Calculated properties

## free-standing (111) slab of polar orthorhombic (Pca21) Hf0.5Zr0.5O2 with 5 cation layers, P ∥ c, alternating Hf/Zr planes, 4 HF(ads)/45 Å² on each face
PBEsol on r2SCAN+rVV10 geometries results
remark: not checked against measurements; some molecules are loosely bound and turn easily; sensitive to the arrangement of H
E_vac(P+ face) − E_vac(P− face): -2.30 eV

## free-standing (101) slab of polar orthorhombic (Pca21) ZrO2 with 8 cation layers, 37 Å² surface cell with 1 O chemisorbed on each side in a peroxide configuration, polar along [001]
HSE06 on r2SCAN+rVV10 geometries results
remark: not checked against measurements; it may have no barrier to the lower form; only metastable
E_vac(P+ face) − E_vac(P− face): -3.09 eV